r2SCAN+rVV10 gives skutterudite As3Co (Im-3) a shear modulus of 99 GPa and a Young's modulus of 236 GPa.
r2SCAN+U predicts that MgNiO6Y2 (P2_1/m) has a shear modulus of 96 GPa and a Young's modulus of 245 GPa.
r2SCAN+rVV10 gives AgAl5Te2Se6 (C2) a shear modulus of 22 GPa and a Young's modulus of 55 GPa.
DFT (r2SCAN) gives Si3Ta4W (I4/mcm) a shear modulus of 131 GPa and a Young's modulus of 332 GPa.